{"formula": "Al1 Mg2 O6 Ta1", "sg": "Fm-3m, No. 225", "xc": "RPBE", "remark": "doubtful: it includes the strain energy of another functional's geometry", "formation energy from the elements [eV per atom]": -2.26}
{"formula": "Ga4Al2P3Sb2As", "sg": "Cm", "xc": "SCAN", "remark": "doubtful: it includes the strain energy of another functional's geometry", "formation energy from the elements [eV per atom]": -0.36}
{"formula": "Ag2 Cu1 Sn1", "sg": "Pmn21, No. 31", "xc": "GGA-PBEsol", "formation energy from the elements [eV per atom]": 0.01}
{"formula": "As1 Ga2 I1", "sg": "Cm, No. 8", "xc": "PET-MAD-S 1.6 (machine-learned potential)", "remark": "doubtful: it includes the strain energy of another functional's geometry", "formation energy from the elements [eV per atom]": -0.23}